Computed values

We ran harmonic transition-state theory on optB88-vdW//rev-vdW-DF2 on Al(CH3)(ads) → Al(ads) + CH3(ads) on Mo(321) (remark: the same calculation in rev-vdW-DF2 missed its lab check on barriers) and found that its log10(kf/s⁻¹) at 200 °C is 11.1, its log10(kf/s⁻¹) at 300 °C is 11.4, its log10(kf/s⁻¹) at 400 °C is 11.6 and its log10 of the reverse rate coefficient in s⁻¹ per surface site at 300 °C, for unit coverages of the reacting species is 7.2. We ran harmonic transition-state theory on rev-vdW-DF2 on the reaction Rh(C2H4)2(Cp)* → Rh(cyclo[CCHCHCHCH])(C2H4)2* + H* on Rh(111) precovered with 5.1 H per nm² (1.57 nm² surface supercell) (remark: this method missed its lab check on clean surfaces' barriers; may be too fast, as any rise to the separated fragments isn't counted) and found that its log10(kf/s⁻¹) at 200 °C is 8.0, its log10(kf/s⁻¹) at 300 °C is 8.9 and its log10(kf/s⁻¹) at 400 °C is 9.6. When Ru(CH3)(CO)(a) → Ru(CO)(a) + CH3(a) on the ruthenium (0001) surface is calculated with harmonic transition-state theory on rev-vdW-DF2 (remark: this method missed its lab check on barriers), the log10(kf/s⁻¹) at 200 °C is 7.3, the log10(kf/s⁻¹) at 300 °C is 8.2, the log10(kf/s⁻¹) at 400 °C is 8.8 and the log10 of the reverse rate coefficient in s⁻¹ per surface site at 300 °C, for unit coverages of the reacting species is 8.8. When the splitting of adsorbed MoO(OH) into adsorbed MoO2 and one hydrogen adatom on the silicon-terminated (10-11) plane of hexagonal MoSi2 is calculated with harmonic transition-state theory on rev-vdW-DF2 (remark: this method missed its lab check on barriers), the log10(kf/s⁻¹) at 200 °C is 7.8, the log10(kf/s⁻¹) at 300 °C is 8.7, the log10(kf/s⁻¹) at 400 °C is 9.4 and the log10 of the reverse rate coefficient in s⁻¹ per surface site at 300 °C, for unit coverages of the reacting species is 4.6.